Computed values

r²SCAN gives LiSnS₂ in R3̄m, #166 a lattice constant a of 3.786 Å, a lattice constant c of 18.80 Å, a density of 4.051 g/cm³, a mean distance to the nearest neighbour of 2.678 Å and a shortest distance between two atoms of 2.667 Å.
r²SCAN gives a MnPtGe(112̄0) slab in P6̄m2, #187 (8.5-Å-thick slab) a surface energy of 1.3 J/m².
HSE predicts that a bromine-on-oxygen substitution (BrO) (next to 1 Fe) in K₂NaFeO₃ in Cmme, #67 (on 1 of 12 sublattice sites) has a substitution energy of 1.2 eV.
r²SCAN+D3(BJ) predicts that an isolated sheet of TiSnPt₂Se₈ in Cm, #8 (2-layer-thick film) has a cleavage energy of 0.4 J/m².
r²SCAN gives a neutral bromine vacancy defect (VBr) (4-fold site) in Rb₂NaScBr₆ in I4/m, #87 (30-atom supercell, elemental reference states) a formation energy of 3.9 eV.
r²SCAN+rVV10 gives a ruthenium-on-niobium substitution (RuNb) in NbIr₃ in Pm3̄m, #221 (on 1 of 8 sublattice sites) a density of states within about 0.4 eV of the Fermi level of 0.530 states/eV per atom.
DD-PBE0 predicts that Gd₃InO₆ in Cmc2₁, #36 has a calculated widest gap near the Fermi level of 4.157 eV, a calculated gap between filled and empty levels of 4.157 eV and a largest spin moment on one atom of 6.929 μB.
HSE predicts that a neutral Al-on-In antisite (site 1 of 2) in Sc4In2AlN7 in Imm2 (28-atom cell, from the pure elements) (remark: doubtful: it includes the strain energy of another functional's geometry) has a formation energy of -2.8 eV.
r²SCAN+rVV10 predicts that a gallium-on-germanium substitution (GaGe) (site 1 of 3) in Sr₄SiGe₃ in Pmm2, #25 (on 1 of 12 sublattice sites) has a density of states within about 0.4 eV of the Fermi level of 0.313 states/eV per atom.
LDA gives a ScPt₂Zn(100) slab in I4̄m2, #119 (7.6-Å-thick slab) a density of states within about 0.2 eV of the Fermi level of 0.554 states/eV per atom.
DD-RSH-CAM gives a bismuth-on-cadmium substitution (BiCd) (next to 4 S) in Cd₂Zn₄S₅Se in Pm, #6 (on 1 of 4 sublattice sites) a calculated gap between filled and empty levels of 0.906 eV, a net spin moment of the cell of 1 μB and a largest spin moment on one atom of 0.285 μB.
r²SCAN predicts that an Y₂SnN(112̄0) slab in R3̄m, #166 (3.5-Å-thick slab) has a calculated band gap of 0.0 eV.
LDA predicts that an AgIn₄(110) slab in I4/mmm, #139 (7.0-Å-thick slab) (remark: doubtful: it includes the strain energy of another functional's geometry) has a surface energy of 0.6 J/m².
r²SCAN+rVV10 predicts that a LiC₂HO₂(010) slab in P1̄, #2 (4.7-Å-thick slab) has an ionization energy of 6.5 eV.
GGA-PBEsol predicts that a neutral tellurium vacancy defect (VTe) in MgTl₂SiTe₄ in I4̄2m, #121 (32-atom supercell, elemental reference states) has a formation energy of 1.8 eV.
rVV10 predicts that an erbium-on-bismuth substitution (ErBi) in skippenite (Bi₂Se₂Te) (on 1 of 14 sublattice sites) has a net spin moment of the cell of 2.99 μB and a largest spin moment on one atom of 2.703 μB.
HSE gives a neutral Hf vacancy (next to 6 Hf, 2 Ir and 6 Zn) in Hf4IrZn3 in Pmmm (32-atom cell, from the pure elements) (remark: doubtful: it includes the strain energy of another functional's geometry) a formation energy of 1.1 eV.
GGA-PBEsol gives a cadmium-on-silver substitution (CdAg) (site 1 of 4) in Ag₅Al₇ in Pm, #6 (on 1 of 10 sublattice sites) a density of states within about 0.4 eV of the Fermi level of 0.306 states/eV per atom.
HISS gives primitive tetragonal YRh₄B₄ a density of states within about 0.4 eV of the Fermi level of 0.298 states/eV per atom.
GGA-PBEsol gives a neutral osmium-on-chlorine antisite (OsCl) in a sheet of OsO₂Cl₂ (20-atom supercell, elemental reference states) (remark: doubtful) a formation energy of 4.6 eV.
GGA-PBEsol predicts that a lutetium-on-scandium substitution (Lu_Sc) in ScVFe₄ in F4̄3m, #216 (on 1 of 4 sublattice sites) (remark: doubtful) has a substitution energy of 0.5 eV.
AM05 gives a boron-on-silicon substitution (BSi) in magnesium orthosilicate in P3̄m1, #164 (on 1 of 6 sublattice sites) (remark: doubtful: it includes the strain energy of another functional's geometry) a substitution energy of 3.9 eV.
LDA gives Br substituting for Cl in a sheet of TaGaOCl4 (1 in 16) (remark: doubtful: it includes the strain energy of another functional's geometry) a substitution energy of 0.3 eV.
HSE03 predicts that the (010) surface of Ba2GeO2Te2 in P21/m (6.4 Å film) has a calculated smallest direct gap of 2.788 eV.